DFT (r2SCAN) run on Mn6CoNi intermetallic (space group P4/mmm) finished: modulus of rigidity = 82.8 GPa, modulus of elasticity in tension = 201 GPa, Poisson ratio (ν) = 0.21, ρ_calc = 7.30 g/cm3, bulk modulus (K) = 116 GPa, universal anisotropy index A^U = 1.1
DFT (r2SCAN) run on gadolinium gallium garnet (Gd3Ga5O12) (space group Ia-3d) finished: modulus of rigidity = 86.5 GPa, modulus of elasticity in tension = 223 GPa, Poisson ratio (ν) = 0.29, ρ_calc = 7.10 g/cm3, bulk modulus (K) = 173 GPa, universal anisotropy index A^U = 0.00; vs observed: shear modulus = 88 GPa (garnet, single crystal, average from measured elastic constants, Brillouin scattering), Young's modulus = 225 GPa (garnet, single crystal, average from measured elastic constants, Brillouin scattering), Poisson's ratio = 0.282 (garnet, single crystal, 293 K, Hill average of single-crystal constants, adiabatic, ultrasonic pulse), density = 7.02 g/cm³ (garnet), bulk modulus = 172 GPa (garnet, single crystal, 298 K, from single-crystal stiffnesses)
DFT (r2SCAN) run on Sr2IrInN (strontium iridium indium nitride) (space group P4/mmm) finished: modulus of rigidity = 23.0 GPa, modulus of elasticity in tension = 62.0 GPa, Poisson ratio (ν) = 0.35, ρ_calc = 7.02 g/cm3, bulk modulus (K) = 55.1 GPa, universal anisotropy index A^U = 52
r2SCAN+rVV10 run on C12H14BiBr5N2 (space group P21/c) finished: modulus of rigidity = 4.6 GPa, modulus of elasticity in tension = 12.7 GPa, Poisson ratio (ν) = 0.37, ρ_calc = 2.81 g/cm3, bulk modulus (K) = 14.0 GPa, universal anisotropy index A^U = 3.8
DFT (r2SCAN) run on TiMnRuSb (space group F-43m) finished: modulus of rigidity = 118 GPa, modulus of elasticity in tension = 301 GPa, Poisson ratio (ν) = 0.27, ρ_calc = 9.33 g/cm3, bulk modulus (K) = 218 GPa, universal anisotropy index A^U = 0.01
DFT (r2SCAN) run on TaZnGa2 intermetallic (space group I-4m2) finished: modulus of rigidity = 89.7 GPa, modulus of elasticity in tension = 222 GPa, Poisson ratio (ν) = 0.24, ρ_calc = 10.4 g/cm3, bulk modulus (K) = 140 GPa, universal anisotropy index A^U = 0.99
DFT (r2SCAN) run on La2Mn3Cu9As7 (lanthanum manganese copper arsenide) (space group P-6) finished: modulus of rigidity = 46.3 GPa, modulus of elasticity in tension = 120 GPa, Poisson ratio (ν) = 0.30, ρ_calc = 7.47 g/cm3, bulk modulus (K) = 101 GPa, universal anisotropy index A^U = 0.08
r2SCAN+rVV10 run on C4H10I3NOPb (space group P212121) finished: modulus of rigidity = 5.0 GPa, modulus of elasticity in tension = 13.3 GPa, Poisson ratio (ν) = 0.32, ρ_calc = 3.87 g/cm3, bulk modulus (K) = 12.3 GPa, universal anisotropy index A^U = 2.6
DFT (r2SCAN) run on LaScP2 (space group R-3m) finished: modulus of rigidity = 53.2 GPa, modulus of elasticity in tension = 132 GPa, Poisson ratio (ν) = 0.24, ρ_calc = 4.41 g/cm3, bulk modulus (K) = 85.9 GPa, universal anisotropy index A^U = 0.41
r2SCAN+rVV10 run on TiV3Se8 (titanium vanadium selenide) (space group R-3m) finished: modulus of rigidity = 19.6 GPa, modulus of elasticity in tension = 50.2 GPa, Poisson ratio (ν) = 0.28, ρ_calc = 5.40 g/cm3, bulk modulus (K) = 33.2 GPa, universal anisotropy index A^U = 3.8
DFT (r2SCAN) run on SrPtAgAl5 (space group Imm2) finished: modulus of rigidity = 52.0 GPa, modulus of elasticity in tension = 130 GPa, Poisson ratio (ν) = 0.25, ρ_calc = 5.65 g/cm3, bulk modulus (K) = 84.9 GPa, universal anisotropy index A^U = 0.05
DFT (r2SCAN) run on CaScIrO6 (calcium scandium iridium oxide) (space group P-31c) finished: modulus of rigidity = 47.2 GPa, modulus of elasticity in tension = 123 GPa, Poisson ratio (ν) = 0.30, ρ_calc = 5.28 g/cm3, bulk modulus (K) = 90.9 GPa, universal anisotropy index A^U = 0.84